Compound  Functional  Remark  Nearest surface N distance from adsorbate Ta [Å]  Shortest adsorbate-surface Ta-Ta bond length [Å]  Nearest surface Ta distance from adsorbate N [Å]  Nearest surface Ta distance from adsorbate H [Å]  Longest Ta-N bond length in the adsorbate [Å]  Longest C-N bond length in the adsorbate [Å]
Ta(N(CH3)2)5(NH2) adsorbed on N-terminated ε-TaN(10-11)  rev-vdW-DF2  some starts fell apart, so it may be short-lived  2.48  3.26  2.24  2.24  2.50  1.48